{"formula": "MgPb₂S₂Se(112̄0) slab", "sg": "P3̄m1", "case": "8.1 Å film", "xc": "HISS", "ionization potential (IP) [eV]": 5.56}
{"formula": "Ge₂N₂O", "sg": "Cmc2₁", "case": "substitutional rhenium impurity at the germanium site, 25% Re", "xc": "B3LYP", "calculated largest gap near EF [eV]": 1.812, "calculated E_LUMO − E_HOMO [eV]": 1.812, "total spin moment per cell [μB]": 1, "max. atomic spin moment ms [μB]": 0.470}